Calculated properties

Task: estimate the r²SCAN+rVV10 on rescaled rev-vdW-DF2 geometries result for one rhodium atom incorporated on the silicon sublattice in the outermost plane of the silicon-terminated (011) face of PtSi (axes b < a < c, Rh relaxes off the site) (remark: the same calculation in rev-vdW-DF2 missed its lab check on pure metals).
Answer: substitution energy E_sub (Rh on the Si site, elemental solid reference states) 1.31 eV and energy of segregation from the corresponding site 5.1 Å deep to this site (negative if favorable) -0.36 eV

Task: estimate the DFT-r2SCAN result for Be substituting for Zr in amorphous Zr41Si11N48 (mean over sites) (remark: not checked against measurements; a learned potential made the glass).
Answer: substitution energy relative to bulk Be and bulk Zr 2.00 eV

Q: What does r²SCAN+rVV10 on rescaled rev-vdW-DF2 geometries give for a single Zr-for-Ti substitution 0.4 Å under the mixed Si–Ti termination of TiSi(210) (axes b < c < a) (remark: the same calculation in rev-vdW-DF2 missed its lab check on pure metals)?
A: The substitution energy E_sub (Zr on the Ti site, elemental solid reference states) is -0.16 eV and the energy of segregation from the corresponding site 5.1 Å deep to this site (negative if favorable) is -0.13 eV.

Task: estimate the rev-vdW-DF2 result for Zn in place of one Al atom 4.2 Å below the Al/Ru-terminated RuAl(110) surface (remark: this method missed its lab check on pure metals).
Answer: substitution energy E_sub (Zn on the Al site, elemental solid reference states) 1.63 eV

Task: estimate the rev-vdW-DF2 result for one Zr atom in Pd(100) (substitutional site, top surface layer) (remark: this method missed its lab check on pure metals).
Answer: substitution energy E_sub (Zr on the Pd site, elemental solid reference states) -3.33 eV and energy of segregation from the corresponding site 3.9 Å deep to this site (negative if favorable) 0.63 eV

Q: What does PBEsol on r²SCAN geometries give for Bi substituting for Ta in amorphous Cu50Ta50 (mean over sites) (remark: not checked against measurements; a learned potential made the glass; only 2 sites gave a value)?
A: The substitution energy relative to bulk Bi and bulk Ta is 1.15 eV.

Q: What does RPBE on rescaled rev-vdW-DF2 geometries give for F in place of one Ni atom 3.4 Å below the ferromagnetic Ni(100) surface (remark: the same calculation in rev-vdW-DF2 missed its lab check on pure metals)?
A: The substitutional defect formation energy E_f (F source: gaseous HF − ½ H2, Ni sink: ferromagnetic solid Ni) is 3.21 eV and the energy of segregation from the corresponding site 5.2 Å deep to this site (negative if favorable) is 0.00 eV.

Q: What does RPBE on rescaled rev-vdW-DF2 geometries give for one F atom in Ru(10-11) (substitutional site, top surface layer) (F relaxes off the site) (remark: the same calculation in rev-vdW-DF2 missed its lab check on pure metals)?
A: The formation energy of substitutional F on the Ru site relative to HF(g) − 1/2 H2(g) and Ru(s) is 0.35 eV and the energy of segregation from the corresponding site 4.4 Å deep to this site (negative if favorable) is -4.33 eV.

Q: What does BEEF-vdW on rescaled rev-vdW-DF2 geometries give for Nb in place of one Cu atom 3.5 Å below the Al-terminated θ-CuAl2(001) surface (remark: the same calculation in rev-vdW-DF2 missed its lab check on pure metals; a whole plane shifted sideways, so it may depend on the slab's size)?
A: The substitution energy E_sub (Nb on the Cu site, elemental solid reference states) is 1.36 eV.

Q: What does RPBE on r²SCAN geometries give for Sn substituting for Ta in amorphous Ta4N (mean over sites) (remark: not checked against measurements; a learned potential made the glass)?
A: The substitution energy relative to bulk Sn and bulk Ta is 1.38 eV.

Q: What does RPBE on r²SCAN geometries give for V at an Ti site in a-Ti47N33O20 (mean over sites) (remark: not checked against measurements; a learned potential made the glass)?
A: The substitution energy relative to bulk V and bulk Ti is 1.12 eV.

Task: estimate the rev-vdW-DF2 result for Ni in place of one Si atom in the top plane of the Si/Ti-terminated Ti5Si3(0001) surface (remark: this method missed its lab check on pure metals).
Answer: substitutional formation energy referenced to ferromagnetic solid Ni and to solid Si 1.41 eV and energy of segregation from the corresponding site 5.1 Å deep to this site (negative if favorable) -0.19 eV

Q: What does DFT-r2SCAN give for V at an Ta site in a-Ta39Al14N47 (mean over sites) (remark: not checked against measurements; a learned potential made the glass)?
A: The substitution energy relative to bulk V and bulk Ta is 0.15 eV.

Task: estimate the RPBE on rescaled rev-vdW-DF2 geometries result for Ir substituted for one Ti atom 0.2 Å below the TiN(100) surface (remark: the same calculation in rev-vdW-DF2 missed its lab check on pure metals).
Answer: substitution energy E_sub (Ir on the Ti site, elemental solid reference states) 5.18 eV and energy of segregation from the corresponding site 4.2 Å deep to this site (negative if favorable) -1.46 eV

Task: estimate the BEEF-vdW on rescaled rev-vdW-DF2 geometries result for one antimony atom incorporated on the aluminum sublattice in the outermost plane of the aluminum-terminated (100) face of NiAl (remark: the same calculation in rev-vdW-DF2 missed its lab check on pure metals; the clean slab may be magnetic; run without spin, though it may be magnetic; metastable, as the impurity lies lower away from the site).
Answer: formation energy of substitutional Sb at the Al site relative to SbH3(g) − 3/2 H2(g) and Al(s) -1.59 eV

Q: What does rev-vdW-DF2 give for a single Ni-for-Si substitution 3.8 Å under the mixed Co–Si termination of CoSi2(110) (remark: this method missed its lab check on pure metals)?
A: The substitutional formation energy referenced to ferromagnetic solid Ni and to solid Si is 0.95 eV.

Q: What does RPBE on rescaled rev-vdW-DF2 geometries give for one rhodium atom incorporated on the silicon sublattice in the outermost plane of the silicon-terminated (110) face of Mo3Si (remark: the same calculation in rev-vdW-DF2 missed its lab check on pure metals)?
A: The substitution energy E_sub (Rh on the Si site, elemental solid reference states) is 1.48 eV and the energy of segregation from the corresponding site 3.2 Å deep to this site (negative if favorable) is 0.29 eV.

Q: What does rev-vdW-DF2 give for the tetragonal MoSi2(110) surface (Mo/Si-terminated) containing one Ga-on-Si point defect at a depth of 2.3 Å (remark: this method missed its lab check on pure metals)?
A: The formation energy of substitutional Ga at the Si site relative to GaH3(g) − 3/2 H2(g) and Si(s) is -0.77 eV and the energy of segregation from the corresponding site 4.5 Å deep to this site (negative if favorable) is 0.10 eV.

Task: estimate the RPBE on rescaled rev-vdW-DF2 geometries result for Ta in place of one Si atom 2.8 Å below the Si/Ti-terminated C54-TiSi2(131) surface (axes a < b < c) (remark: the same calculation in rev-vdW-DF2 missed its lab check on pure metals).
Answer: substitution energy E_sub (Ta on the Si site, elemental solid reference states) 1.15 eV and energy of segregation from the corresponding site 4.6 Å deep to this site (negative if favorable) -0.37 eV

Q: What does r²SCAN+rVV10 on rescaled rev-vdW-DF2 geometries give for a single Pd-for-Rh substitution 4.3 Å under the mixed Al–Rh termination of RhAl(110) (remark: the same calculation in rev-vdW-DF2 missed its lab check on pure metals)?
A: The substitution energy E_sub (Pd on the Rh site, elemental solid reference states) is 0.68 eV.

Q: What does PBEsol on r²SCAN geometries give for Pd substituting for Ru in amorphous Ru37Ta37N26 (mean over sites) (remark: not checked against measurements; a learned potential made the glass; only 2 sites gave a value)?
A: The substitution energy relative to bulk Pd and bulk Ru is 0.02 eV.

Q: What does r²SCAN+rVV10 on rescaled rev-vdW-DF2 geometries give for Pd in place of one Si atom 0.4 Å below the Si-terminated TaSi2(10-12) surface (remark: the same calculation in rev-vdW-DF2 missed its lab check on pure metals)?
A: The substitution energy E_sub (Pd on the Si site, elemental solid reference states) is 0.69 eV and the energy of segregation from the corresponding site 4.2 Å deep to this site (negative if favorable) is -0.68 eV.

Q: What does r²SCAN+rVV10 on rescaled rev-vdW-DF2 geometries give for one indium atom incorporated substitutionally on the tantalum sublattice 3.3 Å beneath the epsilon-TaN(10-11) surface terminated by nitrogen (remark: the same calculation in rev-vdW-DF2 missed its lab check on pure metals)?
A: The formation energy of substitutional In at the Ta site relative to InH3(g) − 3/2 H2(g) and Ta(s) is 2.43 eV.

Task: estimate the RPBE on r²SCAN geometries result for K substituting for Ni in amorphous Ni60Nb40 (mean over sites) (remark: not checked against measurements; a learned potential made the glass; only 2 sites gave a value).
Answer: substitution energy relative to bulk K and bulk Ni 5.72 eV